When the point defect Sb(Ge) (5-fold site) in LaNiGe3 [I4mm] (1/15 substitution) is calculated with DFT-PBEsol, the substitution energy is 0.7 eV. When the point defect Ge(Ag) (q = 0) in Ba4AgGe [C2/c] (24-atom supercell, referenced to the pure elements) is calculated with DFT-HSE06 (remark: doubtful: it includes the strain energy of another functional's geometry), the formation enthalpy is -1.2 eV.